DFT results

Compound, System, Functional, Remark, ⁶⁷Zn quadrupolar coupling constant C_Q [MHz]
amorphous GaZnO_x (Ga/Zn = 1/5), "Zn atom (bonded to 4 O; 2.80 Å from the defect) at an O vacancy (charge +2; the missing O was bonded to 1 Ga and 3 Zn; nearest metals Zn at 2.2 Å, Zn at 2.4 Å, Zn at 2.8 Å, Ga at 2.9 Å and Ga at 3.1 Å)", HSE06 on r2SCAN geometries, such values missed their lab check; a learned potential made the glass; includes a lasting rearrangement of the glass, 12.9